DFT results

HfMoGe4 in C2/m, #12 by DFT (LDA) → volume 15.7 Å³ per atom
SnSi3 in Cm, on the lattice of GeSi3 by HISS → calculated Eg (direct) 1.083 eV